GAM gives KRuBi2O6 (R3) (remark: doubtful: so small a gap may close between the k-points) a computed bandgap of 0.04 eV.
DFT (r2SCAN) predicts that intermetallic Ru₂CuAl₄ (I4/mmm, No. 139) has a mass density of 6.267 g/cm3, an average nearest-neighbor distance ⟨dNN⟩ of 2.501 Å, a lattice parameter along the a axis of 3.230 Å, a cell length c of 18.98 Å and an average distance from the Ru site to its 13 nearest neighbors of 2.770 Å.
DFT (r2SCAN) gives InBP₂ (P3m1, No. 156) ((0001) biaxial strain, ε = -0.75%) a lattice strain Δd/d0 of the (0001) planes of 0.227 %.
DFT (r2SCAN) predicts that intermetallic Y₄Pd₂ZnGa (R3̄m, No. 166) has a single-crystal elastic constant C33 of 124.9 GPa, a single-crystal elastic constant C44 of 28.33 GPa, a Poisson's ratio (Voigt–Reuss–Hill average) of 0.334, a polycrystalline longitudinal sound velocity of 4.300 km s⁻¹, a speed of sound (shear waves, polycrystal) of 2.149 km s⁻¹ and a θD from elastic constants of 255.6 K.
DFT-PBEsol predicts that Mg₄SeSTe₂ (Aem2, No. 39) has a mass density of 3.382 g/cm3, an average nearest-neighbor distance ⟨dNN⟩ of 2.557 Å, a lattice parameter along the a axis of 8.681 Å, a unit cell dimension b of 8.660 Å, a cell length c of 12.11 Å and an average distance from the Mg site to its 4 nearest neighbors of 2.651 Å.
PET-OMAD-S (machine-learned potential) predicts that InAl₄AsSb₄ (Imm2, No. 44) has a lowest zone-center optical phonon frequency (negative if imaginary) of 46.92 cm⁻¹.
mBEEF gives the chromium titanium niobium nitride Cr₂TiNbN₄ (Cm, No. 8) a computed bandgap of 0.00 eV.
DFT (r2SCAN) gives Sr₂BiSbO₂S₃ (P1̄, No. 2) (ordered, space group P1̄, 60% unlike pairs) an atomic volume of 22.6 Å³/atom.
PBEsol+U predicts that Sr₂CuCrO₃S (Pmmn, No. 59) (+−+− spin arrangement) has a magnetic moment per atom of 0.00 μ_B/atom.
DFT (r2SCAN) predicts that intermetallic Lu₂NiIrAl₄ (Amm2, No. 38) ((010) biaxial strain, ε = +1.5%) has a lattice parameter along the a axis of 7.041 Å, a unit cell dimension b of 4.021 Å, a cell length c of 10.07 Å, a mass density of 8.253 g/cm3, an average nearest-neighbor distance ⟨dNN⟩ of 2.566 Å and a shortest Ni nearest-neighbour distance of 2.457 Å.
GW (G₀W₀@r2SCAN) predicts that epsilon-Bi₂O₃ (uniaxial [100] strain of +1%) has an absorption edge at α = 10 μm⁻¹ of 4.130 eV, a power reflection coefficient at 589 nm of 15.72 %, a refractive index at a wavelength of 589 nm of 2.314, an absorption index k at 589 nm of 0.000, a refractive index at a wavelength of 193 nm of 2.461 and an absorption index k at 193 nm of 1.535. In experiments on unstrained Bi2O3 (monoclinic, P21/c), the refractive index is 2.45 (at 589 nm, only one index listed).
HSE06+D3 gives C4F6 (R-3m) (+2% biaxial strain in the (0001) plane) a lattice strain Δd/d0 of the (0001) planes of -0.056 %.